r²SCAN+D3(BJ) predicts that decane (C10H22) (P-1) (P = 1 GPa) (remark: doubtful) has a hole mass (harmonic mean over directions) of 2.265 m_e.